## TaWMo₂S₈ [P6̄m2]
DFT (LDA) results
remark: doubtful
D(E) averaged from about 0.4 eV below to about 0.4 eV above EF: 0.175 states/eV per atom